[r2SCAN meta-GGA] Ta₆Ni₁₆Ge₇(111) (Fm-3m, cubic), non-spin-polarized: surface formation energy = 2.12 J/m^2
[r2SCAN meta-GGA] ZnGa₂O₄ (zinc gallate) (R-3, rhombohedral), (10-11)-oriented surface: surface formation energy = 1.30 J/m^2
[r2SCAN meta-GGA] MgCu₄In(100) (F-43m, cubic), a different cut: surface formation energy = 1.39 J/m^2
[r2SCAN meta-GGA] BaSr₃Ag₄(101) (Pm, monoclinic): surface formation energy = 0.53 J/m^2
[r2SCAN meta-GGA] SnTe₅(11-1) (P2/m, monoclinic): surface formation energy = 0.17 J/m^2
[r2SCAN meta-GGA] Ti₁₀O₁₃(40-3) (C2/m, monoclinic): surface formation energy = 1.21 J/m^2
[r2SCAN+rVV10] CuIn32As7P24 (Cmm2), (100) surface: surface formation energy = 0.79 J/m^2
[DFT (PBEsol)] C49 zirconium disilicide(021): surface formation energy = 1.65 J/m^2
[r2SCAN+rVV10] CuAlGeTe₄(100) (I-4, tetragonal): surface formation energy = 0.48 J/m^2
[r2SCAN meta-GGA] La₉Ni₅O₁₉(001) (Pmma, orthorhombic): surface formation energy = 1.11 J/m^2
[r2SCAN meta-GGA] tetragonal lanthanum vanadate(100) (I4₁/amd, tetragonal): surface formation energy = 0.52 J/m^2
[r2SCAN meta-GGA] Mn₁₇Fe₁₂(100) (I-43m, cubic): surface formation energy = 1.98 J/m^2
[r2SCAN meta-GGA] La₉Al₅S₂₁(10-11) (R3, rhombohedral): surface formation energy = 0.71 J/m^2
[r2SCAN meta-GGA] NiAs-type NiBi (P63/mmc), (20-21) surface, no spin: surface formation energy = 0.64 J/m^2
[r2SCAN meta-GGA] Y₇Rh₂Te₂(001) (Imm2, orthorhombic): surface formation energy = 0.87 J/m^2
[r2SCAN+rVV10] Ga₃Mo(NO₂)₄(NO₃)₁₆(021) (P1, triclinic) (remark: perhaps lowered by a distortion): surface formation energy = 0.21 J/m^2
[DFT-LDA] Ru₂B₃(20-21) (P6₃/mmc, hexagonal): surface formation energy = 3.17 J/m^2
[r2SCAN meta-GGA] PrNiSn2 (Cmcm), (151) surface, no spin: surface formation energy = 1.00 J/m^2
[r2SCAN+rVV10] KPtSb₂(150) (Cmcm, orthorhombic): surface formation energy = 0.58 J/m^2
[r2SCAN+rVV10] PbSn₂As₂(01-15) (R-3m, rhombohedral): surface formation energy = 0.48 J/m^2
[r2SCAN+U] V3MoO6 (R3), (01-12) surface: surface formation energy = 1.39 J/m^2
[r2SCAN meta-GGA] LuCoB₄(041) (Pbam, orthorhombic), non-spin-polarized: surface formation energy = 2.27 J/m^2
[r2SCAN+rVV10] Ga₂Se₃ (gallium(III) selenide) (R-3m, rhombohedral), (11-26)-oriented surface (remark: perhaps lowered by a distortion): surface formation energy = 0.23 J/m^2
[r2SCAN meta-GGA] LaPt₂Si₂(111) (P4/nmm, tetragonal): surface formation energy = 1.33 J/m^2
[r2SCAN meta-GGA] Rb2InGe4As7 (Cm), (100) surface: surface formation energy = 0.12 J/m^2
[r2SCAN+rVV10] Zr₅CuBi₃(0001) (P6₃/mcm, hexagonal): surface formation energy = 1.53 J/m^2
[r2SCAN meta-GGA] Nb9VO25 (I-4), (110) surface: surface formation energy = 0.90 J/m^2
[r2SCAN meta-GGA] FeCo3 (Fm-3m), (111) surface: surface formation energy = 2.63 J/m^2
[r2SCAN meta-GGA] Pd₁₅PtBi₄(115) (P4/mmm, tetragonal): surface formation energy = 1.06 J/m^2
[r2SCAN meta-GGA] Ba₄CaCuSi₈B₄O₂₈(001) (Fmm2, orthorhombic) (remark: may be polar): surface formation energy = 1.30 J/m^2
[r2SCAN meta-GGA] V₄Al₂CN(0001) (P-3m1, trigonal): surface formation energy = 2.57 J/m^2
[r2SCAN+rVV10] ScAsS(101) (P4/nmm, tetragonal): surface formation energy = 0.79 J/m^2